Simulation summary

r2SCAN+rVV10+SOC predicts that LaY2Tl3Se6 (C2/m) (remark: doubtful: it includes the strain energy of another functional's geometry) has an energy relative to the composition-weighted average of LaTlSe2 and YTlSe2 in their R-3m forms of 4.571 meV/atom.
rVV10 predicts that La2YTl3Se6 (C2/m) (remark: doubtful: it includes the strain energy of another functional's geometry) has an energy relative to the composition-weighted average of LaTlSe2 and YTlSe2 in their R-3m forms of 4.217 meV/atom.